Task: estimate the GGA-PBEsol result for RuAl₆ intermetallic [Cmcm, #63] (geometry optimized at the r²SCAN level, axis convention b < a < c).
Answer: mean Fermi velocity 5.44 ×10⁵ m/s

Q: What does HSE give for LuPdIn intermetallic [P6̄2m, #189] (r²SCAN geometry)?
A: The mean Fermi velocity is 6.13 ×10⁵ m/s.

Task: estimate the r²SCAN result for calcium copper phosphide (CaCuP) [P6₃/mmc, #194] (r²SCAN geometry) (remark: its Fermi surface is small, so slight doping could change this greatly; it has a gap, or nearly one, in some functional, so may be no metal).
Answer: mean Fermi velocity 2.86 ×10⁵ m/s

Task: estimate the GGA-PBEsol result for AuIn2 [Fm-3m] (r2SCAN structure).
Answer: mean Fermi velocity 12.4 ×10⁵ m/s

Q: What does HSE give for magnesium rhodium arsenide (Mg₄Rh₇As₆) [Im3̄m, #229] (r²SCAN geometry)?
A: The mean Fermi velocity is 3.98 ×10⁵ m/s.

Task: estimate the HSE result for zirconium cobalt silicide (ZrCo₂Si₂) [I4/mmm, #139] (r²SCAN geometry).
Answer: mean Fermi velocity 6.59 ×10⁵ m/s

Task: estimate the LAK result for barium platinum antimonide (BaPtSb) [P6̄m2, #187] (r²SCAN geometry) (remark: without dispersion, so weakly bound layers or chains may lie too far apart).
Answer: mean Fermi velocity 6.91 ×10⁵ m/s

Task: estimate the GGA-PBEsol result for Y2BiO2 [I4/mmm] (r2SCAN structure).
Answer: mean Fermi velocity 11.6 ×10⁵ m/s

Q: What does GGA-PBEsol give for yttrium nickel aluminum germanide (Y₃NiAl₃Ge₂) [P6̄2m, #189] (r²SCAN geometry)?
A: The mean Fermi velocity is 4.27 ×10⁵ m/s.

Task: estimate the LAK result for In4PbBi3 [I4/mcm] (r2SCAN structure) (remark: without dispersion, so weakly bound layers or chains may lie too far apart).
Answer: mean Fermi velocity 7.03 ×10⁵ m/s

Q: What does HSE give for Ti₂Cd intermetallic [I4/mmm, #139] (r²SCAN geometry)?
A: The mean Fermi velocity is 4.94 ×10⁵ m/s.

Task: estimate the r²SCAN result for Y3PbC [Pm-3m] (r2SCAN structure).
Answer: mean Fermi velocity 4.60 ×10⁵ m/s

Task: estimate the r²SCAN + SOC result for hafnium silicide (Hf₃Si₂) [P4/mbm, #127] (r²SCAN geometry).
Answer: mean Fermi velocity 3.71 ×10⁵ m/s

Q: What does LAK give for hafnium molybdenum germanide (HfMoGe) [Pnma, #62] (geometry optimized at the r²SCAN level, axis convention b < a < c)?
A: The mean Fermi velocity is 4.53 ×10⁵ m/s.

Q: What does LAK give for BaZnPb [P63/mmc] (r2SCAN structure)?
A: The mean Fermi velocity is 4.28 ×10⁵ m/s.

Task: estimate the LAK result for YAuAl intermetallic [Pnma, #62] (geometry optimized at the r²SCAN level, axis convention b < a < c).
Answer: mean Fermi velocity 5.00 ×10⁵ m/s

Q: What does r²SCAN give for cubic AlPt₃ (r²SCAN geometry) (remark: the lattice has imaginary phonons at 295 K in one or more functionals)?
A: The mean Fermi velocity is 4.58 ×10⁵ m/s.

Q: What does HSE give for tetragonal HfH₂ (r²SCAN geometry)?
A: The mean Fermi velocity is 7.27 ×10⁵ m/s.

Task: estimate the r²SCAN + SOC result for Ca2Cu2Ga [Immm] (r2SCAN structure, axes a < b < c).
Answer: mean Fermi velocity 6.66 ×10⁵ m/s

Q: What does LAK give for La₂Zn₅Sn intermetallic [Cmcm, #63] (r2SCAN-relaxed structure, a < c < b)?
A: The mean Fermi velocity is 4.29 ×10⁵ m/s.

Task: estimate the r²SCAN + SOC result for tungsten nickel boride (W₃NiB₃) [Cmcm, #63] (structure optimized with r2SCAN, axes chosen so that c > b > a).
Answer: mean Fermi velocity 4.89 ×10⁵ m/s

Task: estimate the HSE result for silver bismuth sulfide (AgBi₆S₉) [C2/m, #12] (geometry optimized at the r²SCAN level, axis convention b < a < c) (remark: without dispersion, so weakly bound layers or chains may lie too far apart).
Answer: mean Fermi velocity 7.80 ×10⁵ m/s

Task: estimate the r²SCAN result for Sc₄BCl₆ [Pbam, #55] (relaxed using the r2SCAN functional, c the shortest axis and b the longest).
Answer: mean Fermi velocity 2.53 ×10⁵ m/s

Q: What does r²SCAN + SOC give for ScPdGa intermetallic [Pnma, #62] (geometry optimized at the r²SCAN level, axis convention b < a < c)?
A: The mean Fermi velocity is 5.66 ×10⁵ m/s.